Calculated properties

Sn$_5$InNi$_2$Sr$_2$ (space group No. 38)
functional: HSE06
remark: doubtful
formation energy referenced to the I4mm phases of SrNiSn$_3$ and SrNiIn$_3$: -13.10 meV per atom